First-principles data

- hydroxyl-covered (0001) face of hexagonal La<sub>2</sub>O<sub>3</sub> with an areal density of 10.0 OH nm⁻², reaction O-H* + O-AlEt2* → (O)2AlEt* + C2H6 (later ligand exchange; following O-H* + AlEt3 → O-AlEt2* + C2H6; the grafted Al is bonded to one O and one OH of the surface), 1.20 nm² surface cell: r2SCAN+rVV10 (remark: may be largely strain; other bonds change too) Al-O internuclear distance across the new bond in the optimized product structure 1.77 Å
- α-cristobalite SiO<sub>2</sub>(101) with a single-silanol density of 4.9 nm⁻², reaction O-Al(OMe)2* + H2O → O-Al(OH)(OMe)* + MeOH (co-reactant's ligand exchange; following O-H* + Al(OMe)3 → O-Al(OMe)2* + MeOH; the grafted Al is bonded to one O and one OH of the surface), 1.63 nm² supercell: r2SCAN+rVV10 post-reaction bond distance R(Al-O) of the newly formed bond 1.68 Å, post-reaction bond distance R(H-O) of the newly formed bond 0.98 Å